RPBE on rescaled PBEsol geometries gives the solute Ru on the (111) surface of Ir (Fm-3m) (unreconstructed, with the B step (close-packed, with a triangular microfacet), on the vicinal (332) surface with terraces 12.5 Å wide, one Ru per 8.1 Å of step, with Ru attached to the step as an adatom) a local magnetic moment on Ru of 1.4 μ_B.